Calculations on an N atom (in C8H25N4Sn; bonded to 2 C and Sn; one of 2 alike) of reacted Sn(NMe2)4 (turned into C8H25N4Sn (with H from the slab, on Hf and O)) on hydroxylated m-HfO$_{2}$($\bar{1}$11) with 2.3 terminal OH, 2.3 bridging OH and 2.3 H$_{2}$O per nm² (areal coverage of 0.76 per square nanometer) with r2SCAN on r2SCAN+rVV10 geometries (remark: other products may be lower) yield a Q$_{Bader}$ of N (ground state) of -1.29 e, a Bader atomic charge q(N) in the core-hole final state, hole charge counted of -1.19 e, an adsorbate's uptake of Bader electrons in response to core ionisation (overstates the charge transfer) of 0.14 and an initial-state ΔBE(N 1s) range across like atoms (max − min) of 0.06 eV. With one-shot HSE06 on r2SCAN+rVV10 orbitals and geometries, we obtain for a vacuum-separated Hf$_{0.5}$Zr$_{0.5}$O$_{2}$ (011) slab containing 8 cation planes and constructed from the non-centrosymmetric orthorhombic structure (space group Pca2_1) (polar axis [001], Hf planes alternating with Zr planes, NH-for-O substitution at a coverage of 3 per 37 Å² on each surface) (remark: not checked against measurements; includes the effect of the field from its faces' net charge; the bare film is only metastable; it may have no barrier to the lower form; only metastable) a surface functionalization energy per O replaced by NH (from the bare film, reactant NH$_{3}$, byproduct H$_{2}$O, negative if downhill) of 0.939 eV. Calculations on the reaction RuO4* → RuO3* + O* on Al/Ru-terminated RuAl(110) with harmonic transition-state theory on RPBE//rev-vdW-DF2 (remark: it probably has a faster way to split; further bonds break past the saddle) yield a log10 k$_{f}$(200 °C) in s⁻¹ of 11.0, a log10 k$_{f}$(300 °C) in s⁻¹ of 11.4, a log10 k$_{f}$(400 °C) in s⁻¹ of 11.8, a 300 °C reverse rate constant per site at unit coverages, log10(k/s⁻¹) of 6.3 and a log10 of the reaction probability per gas-surface collision at 300 °C of 0.0. Calculations on Y/V co-substituted Pca2₁ HfO$_{2}$ (Y on 3.12% of cation sites, V on 3.12% of cation sites) (zero external stress, single Hf$_{30}$YVO$_{64}$ SQS cell, concerted ferroelectric switching by O migration across the cation layers via Pbcm) with r²SCAN (remark: the same calculation in r2SCAN+rVV10 missed its lab check; real films switch at far lower fields) yield an ideal coercive field from the steepest point of the switching energy profile, forward of 17.5 MV/cm and an intrinsic coercive field for backward switching, from the steepest slope of the energy path of 16.7 MV/cm. Calculations on the band of the Si-O stretch of OH bonded to Hf and Si (one mode per cell) at the reacting site before the step O-HfCl3* + glycol → O-HfCl2(OCH2CH2OH)* + HCl (earlier: HfCl4 binds at O-H and loses Cl as HCl) on α-cristobalite SiO$_{2}$(101) surface with 4.9 single silanol groups per nm² (1.6 nm² supercell) with GGA-PBEsol yield a ⟨d⟩ of the stretching bonds of 1.685 angstrom. Calculations on a Cl atom (in Cl4Mo; bonded to Mo) of the adsorbed product of the step MoCl5 → MoCl4* + Cl* on bare Ir(111) surface (areal coverage of 0.98 per square nanometer) with r2SCAN+rVV10 (remark: the product may have lower forms) yield a Cl–Mo bond length of 2.28 angstrom and a height h above the top non-H atom of the adsorbate-free slab of 3.8 angstrom. With r2SCAN on HSE06 geometries, we obtain for the Y$_{Hf}$ defect in zircon-type hafnium silicate (charge 0, spin 1/2, about C1 symmetry, nucleus: Y with 8 O at 2.21 to 2.39 Å, part of the defect, 4.8 Å from the atom with the most spin) (remark: the defect's images may have set the spin's place) a spin density integrated over the atom's Voronoi cell of 0.002 electrons. With a mean-field microkinetic model on rev-vdW-DF2 (worse than guessing on published processes), we obtain for thermal ALD of TiSi2 on Si/Ti-terminated C54-TiSi2(131) (axes a < b < c) from Ti(N(CH3)2)3Cp, then Si2H6 (doses: 10 Pa for 2 s then 100 Pa for 10 s, with 5 s purges) (remark: this model missed its lab check; the precursor already loosens a ligand as it lands; the model has no sink for the precursor's carbon, so any that stays limits growth; saturation is unsure, as dense layers rebuild the surface; no growth of TiSi2, with solid SiC favoured; that may be false, as this functional puts deposition too far uphill) a net growth per cycle of silicon at a deposition temperature of 100 °C of 0.00 atoms/nm², a net growth per cycle of titanium at a deposition temperature of 100 °C of 0.00 atoms/nm², a net growth per cycle of silicon at a deposition temperature of 200 °C of 0.00 atoms/nm², a net growth per cycle of titanium at a deposition temperature of 200 °C of 0.00 atoms/nm², a net growth per cycle of silicon at a deposition temperature of 300 °C of 0.00 atoms/nm² and a net growth per cycle of titanium at a deposition temperature of 300 °C of 0.00 atoms/nm². Calculations on an isolated Mn adatom on strained Cu(100) (in-plane ε$_{xx}$ = ε$_{yy}$ = −1.5%) with transition-state theory on RPBE with r2SCAN+rVV10's prefactor (remark: not checked against measurements) yield a surface-diffusion hop rate per path, lowest-barrier direction, 25 °C of 840000 s⁻¹, a surface-diffusion hop rate per path, lowest-barrier direction, 100 °C of 1.8e+07 s⁻¹, a surface-diffusion hop rate per path, lowest-barrier direction, 250 °C of 5.7e+08 s⁻¹ and a surface-diffusion hop rate per path, lowest-barrier direction, 400 °C of 3.9e+09 s⁻¹. Calculations on HfC [Fm-3m] (in shear on (001) along [110], other stresses relaxed) with GGA-PBEsol yield a Cauchy shear stress τ under 21% shear deformation of 29.0 GPa, a Cauchy shear stress τ under 24.5% shear deformation of 30.5 GPa, a Cauchy shear stress τ under 28% shear deformation of 30.7 GPa and a Cauchy shear stress τ under 31.5% shear deformation of 29.8 GPa. With DD-r2SCAN, we obtain for As on Si's site next to S on C's site in 4H-SiC [P63mc] (in its lowest form at each charge) (remark: the pair may not be bound; not checked against measurements) a lowest eigenvalue of the elastic dipole tensor in charge state +2, with the Fermi level at the VBM (positive for lattice expansion) of 15.5 eV, an elastic dipole tensor, middle principal component, q = +2, E$_{F}$ at VBM, positive if the defect expands the lattice of 21.4 eV and a largest principal value of the elastic dipole tensor in charge state +2 with the Fermi level at the VBM (positive for lattice expansion) of 21.4 eV. With LAK on r2SCAN geometries, we obtain for an In atom (bonded to 5 O at 2.04 to 2.21 Å) in non-crystalline In–Ga–Zn oxide with [In]:[Ga]:[Zn] = 3:1:1 (pristine, quenched model 8) (remark: such values missed their lab check, which had only other elements; a learned potential made the glass) a C_Q(¹¹⁵In) of 86 MHz. With r2SCAN-D4//ωB97X-D3(BJ), we obtain for the bimolecular gas-phase abstraction step O + Si(CH$_{3}$)$_{4}$ → Si(CH$_{2}$)(CH$_{3}$)$_{3}$ + OH a ΔH$_{rxn}$ at 298 K of -29.1 kJ/mol. With r²SCAN, we obtain for O interstitial near the HfO$_{2}$–Si(001) interface (0.6 Å into the Si from interface 2, the lower (001) face of Si against HfO2, bonded to 2 Si at charge 0, bonded to 1 Hf + 1 Si at charge -2) (remark: one site in one model; one charge is only metastable; includes a wider rearrangement of the stack; its rebonding leaves an atom further out short of a bond; the defect moves or rebonds away from this site; its depth differs with its charge; the same calculation in HSE06 missed its lab check) a defect level (0/-1) above E$_{V}$ of silicon of 1.33 eV and a defect level (-1/-2) above E$_{V}$ of silicon of 0.85 eV. Calculations on Ge (Fd-3m) with Be on 3.12% of the Ge sites (1.4×10²¹ cm⁻³) (periodic array of neutral dopants, at the undoped r2SCAN lattice, no spin-orbit coupling, conduction band edge taken at L) with HSE06 on r2SCAN geometries (remark: this method missed its lab check) yield an optical band gap widening of 1.307 eV, a hole effective mass from the plasma frequency of 0.354 m_0 and a plasma energy E$_{p}$ without background dielectric screening of 3.26 eV. With r2SCAN ΔSCF on r2SCAN+rVV10 geometries, we obtain for a C atom (in C2H6N; bonded to 3 H and N; C-N 1.42 Å) of reacted W(NtBu)2(NMe2)2 (split into C10H24N3W (on Al and N) and C2H6N (on Al)) on pristine AlN(10$\bar{1}$0) (areal coverage of 0.59 per square nanometer) (remark: not checked against measurements; other products may be lower) a ΔE$_{B}$(C 1s) w.r.t. C bonded to 3 H and N in gas-phase W(NtBu)2(NMe2)2 of -0.33 eV, an initial-state part of the C 1s shift (relative to C bonded to 3 H and N in gaseous W(NtBu)2(NMe2)2) of 0.98 eV and a final-state (screening) part of the C 1s shift (relative to C bonded to 3 H and N in gaseous W(NtBu)2(NMe2)2) of -1.31 eV.